ωB97X-D3(BJ) run on gaseous TaCl4(NC4H8)⁻, doublet, anion of: tetrachloro(pyrrolidino)tantalum finished: minimum center–ligand bond length r(Ta–Cl) = 2.369 Å, largest Ta–Cl separation between centre and ligand = 2.430 Å, Ta–N interatomic distance = 1.959 Å, narrowest Cl–Ta–Cl angle = 89 degrees, largest angle subtended at Ta by two Cl atoms = 175 degrees, smallest angle subtended at tantalum by its chlorine and nitrogen neighbours = 92 degrees
LDA run on polar Pca2₁ phase of HfO2 with 12.5 cat.% In and 12.5 cat.% Nb, no applied stress, one SQS realization with cell contents Hf24In4Nb4O64 (remark: not checked against measurements) finished: a-axis length = 5.187 Å, b-axis lattice parameter = 4.969 Å, cell length c = 5.003 Å
a mean-field microkinetic model on r2SCAN+rVV10//rev-vdW-DF2 (worse than guessing on published processes) run on two-step thermal ALD of Rh on Rh(111), with a [RhCl(CO)2]2 dose followed by a N2O dose, doses: 10 Pa for 2 s then 100 Pa for 10 s, with 5 s purges (remark: this model missed its lab check; the model has no sink for the precursor's carbon, so any that stays limits growth; the slab's lower magnetic state isn't used; unlimited, CVD-like growth from an endless supply of gas; growth may be false, as it's under a layer whose volatility is assumed) finished: net growth per cycle (GPC) of Rh at 300 °C = 0.44 atoms/nm²
transition-state theory on r2SCAN+rVV10 run on clean (0001) surface of ruthenium, reaction RuCp2 → C10H9Ru* + H* (by C-H scission; RuCp2 = bis(cyclopentadienyl)ruthenium) at a full inhibitor layer of butanal (bound by butanal → C4H7O* + ½ H2; 3.8 per nm²), 10 Pa gas pressure, 1.57 nm² cell (remark: not checked against measurements; assumes that the H is carried off; the inhibitors move aside, over an unknown barrier; with estimated vibrations) finished: log10 of net reaction events per site per second at 150 °C, disregarding competing reactions = -12.1, log10 of net reaction events per site per second at 250 °C, disregarding competing reactions = -9.9, log10 of net reaction events per site per second at 350 °C, disregarding competing reactions = -8.3
BEEF-vdW on rescaled rev-vdW-DF2 geometries run on Ga_W defect 4.6 Å below the W(100) surface (remark: the same calculation in rev-vdW-DF2 missed its lab check on pure metals) finished: substitutional incorporation energy (Ga source: gaseous GaH3 minus 3/2 H2, W sink: crystalline W) = -0.21 eV
ωB97M-V//ωB97X-D3(BJ) run on gas-phase dissociation Al(vinyl)2⁻ → Al(vinyl) + C2H3⁻ (remark: not checked against measurements) finished: ΔE_diss(0 K) = 2.61 eV
r2SCAN+rVV10 run on wurtzite AlN doped with 16.7% Y on the cation sites, (0001) layer biaxially strained by +3%, one quasi-random Al40Y8N48 structure, one polar domain (remark: not checked against measurements) finished: C11 = 282 GPa, C12 = 109 GPa, C13 = 109 GPa, C33 = 240 GPa, C44 = 110 GPa
PBE0-D3(BJ) on r2SCAN+rVV10 geometries run on amorphous-phase Ga2O3, reaction Ga-O + H2O → Ga-OH + H-O of one molecule with one Ga-O bond, one bond selected for low E_product, r = 1.79 Å, θ(Ga–O–Ga) = 103°, nearest neighbors of attacked Ga: 4 O, of leaving O: 2 Ga (remark: the same calculation in r2SCAN+rVV10 missed its lab check on reaction energies; a learned potential made the glass; other bonds change too; the search is unsure in glasses with a metal; the attacked bond doesn't fully break) finished: ΔEr with respect to the isolated gas molecule and the empty glass host (exothermic if < 0) = -1.13 eV
optB88-vdW//rev-vdW-DF2 run on reaction NH3* + Br* → NH2* + HBr* on Si-terminated tetragonal MoSi2(112) (remark: not checked against measurements) finished: reaction energy with each species adsorbed separately = 1.16 eV
HSE06 on r2SCAN geometries run on In-Ga-Zn oxide (amorphous, 1:3:6 metal atomic ratio), O atom (bonded to 1 Ga and 3 Zn; 3.94 Å from the defect) at interstitial H (charge -1; as a hydroxyl; nearest metals Zn at 2.4 Å, Zn at 2.5 Å, Zn at 2.6 Å, Ga at 2.6 Å and Zn at 3.0 Å) (remark: such values missed their lab check; a learned potential made the glass; metals trap two of the electrons, and in HSE06 such forms are almost never as stable as charge +1; includes a lasting rearrangement of the glass) finished: ¹⁷O C_Q = 1.71 MHz
RPBE on rescaled r2SCAN geometries run on Cu [Fm-3m], B_i–F_Cu defect pair, 108-site cell, 3.49 Å separation, no common host neighbours, B with 6 Cu neighbours (remark: not checked against measurements; the lone B has another site of nearly the same energy; the interaction reaches far, so further shells and periodic images may matter) finished: pair binding energy (positive when binding is favorable) = 0.134 eV
ωB97M-V//ωB97X-D3(BJ) run on gas-phase dissociation Sn(OH)(acac)⁻ → Sn(acac) + OH⁻, acac: acetylacetonato (remark: not checked against measurements) finished: ΔE_diss(0 K) = 2.92 eV
ωB97M-V//ωB97X-D3(BJ) run on gaseous Al(CF3), name: (trifluoromethyl)aluminium finished: r_rms (ionized orbital, vertical ionization) = 1.9 Å
transition-state theory on r2SCAN+rVV10 (no better than guessing on published processes) run on bare Ru(0001) vs. a-SiO2 (4.1 OH/nm²), initial uptake of RuO4 after the inhibitor 1,3-dimethylimidazol-2-ylidene (100 Pa; a full layer wherever it stays), p_precursor = 10 Pa (remark: this method missed its lab check on sticking probabilities; first steps on ideal surfaces, not a film's selectivity; one patch of a glass that a learned potential made; the slab has a lower form; this approach missed its lab check on selectivity; uptake on Ru(0001) may be too high; uptake on SiO2 may be too high) finished: log10 of the uptake rate ratio of Ru(0001) to SiO2 at 150 °C = 9.4, log10 of the uptake rate ratio of Ru(0001) to SiO2 at 250 °C = 8.4
LAK on r2SCAN geometries run on amorphous In-Ga-Zn oxide (In:Ga:Zn = 2:1:1), O atom (bonded to 3 In and 1 Zn; to 3 In without the defect; 3.72 Å from the defect) at an O vacancy holding one H (charge +1; as H on metal; the missing O was bonded to 1 In, 1 Ga and 2 Zn; nearest metals In at 1.9 Å, Zn at 2.0 Å, Zn at 2.1 Å, Ga at 2.2 Å and Ga at 3.6 Å) (remark: such values missed their lab check; a learned potential made the glass) finished: ¹⁷O C_Q = 3.80 MHz
HSE06 on r2SCAN+rVV10 geometries run on calcium-doped HfO2 in the polar Pca2_1 phase, Ca on 3.12% of cation sites with compensating V_O on 1.56% of O sites, ε = -1% (biaxial), (111) film, Hf31CaO63 SQS supercell, uniform P reversal along the tetragonal-mediated path (remark: not checked against measurements) finished: ferroelectric switching energy barrier = 62.0 meV per formula unit
r2SCAN+rVV10//rev-vdW-DF2 run on the reaction Ta(CH3)3(NH3)Cl2* → Ta(CH3)2(NH3)Cl2* + CH3* on N-terminated ε-TaN(10-11) (remark: this method puts whole depositions too far uphill) finished: reaction energy with each species adsorbed separately = -1.43 eV
HSE06 run on an O vacancy with added 2 H near the interface of amorphous Al2O3 on amorphous InGaZnO4, 0.7 Å into the amorphous InGaZnO4 from interface 2 (remark: one site in one model; a lower structure may be missing; the passivant doesn't stay bonded at the defect; an unsure charge correction; its depth differs with its charge; includes a wider rearrangement of the stack; not checked against measurements) finished: dissociation energy into 2 separate interstitial H atoms 4.7 Å into amorphous InGaZnO4 (positive if bound), Fermi level at the valence band maximum of amorphous InGaZnO4 = -0.21 eV, energy gained by binding 2 separate interstitial H atoms from 4.7 Å into a-InGaZnO4 (positive if bound), EF at the middle of the a-InGaZnO4 band gap = -0.21 eV, interstitial-H binding energy (positive if bound) relative to 2 separate H_i 4.7 Å into amorphous InGaZnO4, Fermi energy at the a-InGaZnO4 CBM = -0.21 eV
r2SCAN+rVV10//rev-vdW-DF2 run on surface reaction CHOH_ads → CH_ads + OH_ads over Pt(111) (remark: not checked against measurements) finished: reaction energy with each species adsorbed separately = 0.03 eV
rev-vdW-DF2 on r2SCAN+rVV10 geometries run on Cr adatom on a free-standing 1T-SnS2 monolayer with a nearest-neighbour S divacancy across the layer, one vacancy in the top and one in the bottom face (remark: the same calculation in r2SCAN+rVV10 missed its lab check) finished: maximum binding energy over all sites, relative to the free atom (positive = bound) = 4.89 eV, ETS (through-sheet penetration, free atom = 0) = -2.01 eV, energy at the global minimum site vs. adatom on the pristine sheet = -1.29 eV, transition-state energy for passing through the sheet, relative to an adatom on the pristine sheet = 1.59 eV
r²SCAN run on Al vacancy on Al-terminated Cmmm Al2Ti(001), lowest-energy bulk-like termination, cell with a < b (remark: this method missed its lab check on pure metals' adatoms; uses lower magnetic states in which it wasn't relaxed; this ideal face wouldn't be stable in equilibrium) finished: barrier height for migration along the [100] direction = 0.40 eV, activation energy for diffusion along [100] (formation + migration), stoichiometric crystal at 300 °C = 0.95 eV, Em⊥, migration barrier perpendicular to the [100] direction = 0.75 eV, Q⊥ (E_f + Em) for diffusion perpendicular to [100], stoichiometric crystal at 300 °C = 1.29 eV
ωB97M-V//ωB97X-D3(BJ) run on dissociative electron capture by gaseous ZrCl3(O2CH) to give ZrCl2(O2CH) + Cl⁻ (remark: not checked against measurements) finished: 0 K thermochemical limit for the reaction = 1.07 eV
r²SCAN run on a-In-Zn-O (cation ratio In:Zn = 1:2), O atom (neighbours Zn at 2.00 Å (which has 4 O), Zn at 2.00 Å (4 O), Zn at 2.05 Å (4 O), In at 2.13 Å (3 O); 4.17 Å from the defect) at an O vacancy holding one H (charge 0; as H on metal; the missing O was bonded to 3 Zn; nearest metals Zn at 1.6 Å, Zn at 1.7 Å, Zn at 2.8 Å, Zn at 3.1 Å and In at 3.2 Å) (remark: not checked against measurements; a learned potential made the glass; this form is never the stable one in HSE06) finished: one-third of the trace of the ¹⁷O hyperfine tensor = -34.8 MHz, principal ¹⁷O hyperfine coupling constant of smallest magnitude = -21.7 MHz, ¹⁷O hyperfine coupling Ayy (intermediate-magnitude principal value) = -21.9 MHz, ¹⁷O hyperfine principal value (largest in magnitude) = -60.8 MHz
HSE06 run on AlAs, S on the As site, charge state +1 finished: S–Al interatomic distance (4 closest Al neighbours) = 2.47 Å, stretching force constant between sulfur and each of its 4 nearest aluminum atoms = 2.1 eV/Å²